When Rh substituting for Co (next to 4 Co and 8 Fe) in Fe4Co3Pd (I4/mmm) (1 in 12) is calculated with HSE12s, the near-Fermi-level density of states (DOS, window half-width ≈ 0.4 eV) is 0.235 states/eV per atom, the spin polarisation in the vicinity of the Fermi level is -6.92 %, the net μ_spin per cell is 75.87 μ_B and the maximum site-projected spin moment is 3.567 μ_B.
When IrV5 (100) (No. 65) (4.3 Å thick) is calculated with PBEsol, the work function is 4.70 eV.
When InNaSi2O6 pyroxene (001) (5.1 Å thick) is calculated with vdW-DF2 (remark: doubtful: it includes the strain energy of another functional's geometry), the surface energy γ is 1.39 J/m^2.
When Ga3V (100) (No. 139) (7.4 Å thick) is calculated with LDA, the computed energy gap is 0.00 eV.
When TaRuGe (P-6m2) is calculated with PBEsol, the near-Fermi-level density of states (DOS, window half-width ≈ 0.2 eV) is 0.485 states/eV per atom, the avg. Fermi velocity vF is 5.989 10⁵ m/s, the G_VRH is 94.65 GPa, the Hill-averaged Young's modulus is 251.0 GPa, the elastic stiffness constant C11 is 422.0 GPa and the elastic stiffness constant C12 is 238.8 GPa.
When Sb4SiSe8 (F-43m) is calculated with PBEsol, the formation energy is -0.26 eV per atom.
We ran HSE03 on the (110) surface of TaRh2Al (P4/mmm) (4.1 Å film) and found that its near-Fermi-level density of states (DOS, window half-width ≈ 0.2 eV) is 0.596 states/eV per atom.
When AlPd3Pt4 (No. 139) is calculated with rev-vdW-DF2, the near-Fermi-level density of states (DOS, window half-width ≈ 0.4 eV) is 0.938 states/eV per atom.
When a substitutional Ru impurity at the Co site (site 1 of 4) in SnCo8Sc3 (No. 156) (1-in-24 replacement) is calculated with r²SCAN, the lattice parameter along the a axis is 4.863 Å, the unit cell dimension c is 8.134 Å, the mean distance between the dopant and its 6 nearest neighbours is 2.530 Å and the volumetric strain based on volume per atom is 0.842 %.
When Cl substituting for C (site 2 of 2) in Ti5C4N (R-3m) (1 in 16) is calculated with PBEsol, the substitutional energy is 0.87 eV.
When PdCs2H2 (No. 58) is calculated with r²SCAN (remark: doubtful), the CBM effective mass is 0.95 m_0.
When Al3Cu2CoZrHf2 (010) (No. 38) (16.7 Å thick) is calculated with HSE06, the near-Fermi-level density of states (DOS, window half-width ≈ 0.2 eV) is 0.469 states/eV per atom.
We ran PBEsol on K8NaLi3P4 (Imm2) and found that its mass per unit volume is 1.802 g/cc, its mean nearest-neighbor separation is 3.034 Å, its lattice parameter along the a axis is 4.914 Å, its b is 21.22 Å, its unit cell dimension c is 8.493 Å and its mean bond length at the Na site for 3-fold coordination is 2.900 Å.
When a sheet of AuHS (Aem2) (3 layers) is calculated with optB88-vdW, the computed direct gap Eg,dir is 2.291 eV.
When LiTaNb2O8 (P-1) is calculated with PBEsol, the mean atomic volume is 11.4 Å³/atom.
When a substitutional Ir impurity at the Pt site in ZnPt2MgBa (No. 119) (1-in-10 replacement) is calculated with r2SCAN+SOC (remark: doubtful: it includes the strain energy of another functional's geometry), the substitutional energy is 1.28 eV.
We ran rev-vdW-DF2 on ordered W0.5Mo0.5O3 (No. 6) (remark: doubtful) and found that its CBM effective mass is 0.74 m_0.
When ZnCd2Te3 (100) (No. 5) (20.2 Å thick) is calculated with PBEsol, the E_vac − E_CBM is 4.06 eV.
When AgBr3 (11-20) (No. 166) (12.5 Å thick) is calculated with HSE06, the computed direct gap Eg,dir is 1.463 eV.
We ran PBEsol on a (101) film of Ta3WRu2 (about 9 Å thick ({310} on the underlying cubic axes), with Cu for the outermost Ru) and found that its near-Fermi-level density of states (DOS, window half-width ≈ 0.2 eV) is 0.833 states/eV per atom.
We ran mBEEF on Al3Ga2Mg2 (100) (No. 12) (9.5 Å thick) (remark: doubtful: it includes the strain energy of another functional's geometry) and found that its surface energy γ is 0.71 J/m^2.
When Cd2KCsP2 (No. 164) is calculated with PET-MAD-S 1.6 (machine-learned potential), the softest optical mode frequency at q = 0 (negative if unstable) is 47.22 cm⁻¹.
We ran PBEsol on Cu2LaF6 (010) (No. 12) (6.1 Å thick) and found that its ionization potential (IP) is 5.49 eV.
We ran HSE06 on a substitutional Bi impurity at the Fe site in Heusler FeCo2Si (25% Bi substitution) and found that its near-Fermi-level density of states (DOS, window half-width ≈ 0.4 eV) is 0.106 states/eV per atom, its spin polarisation in the vicinity of the Fermi level is 74.79 %, its net μ_spin per cell is 20.95 μ_B and its maximum site-projected spin moment is 3.252 μ_B.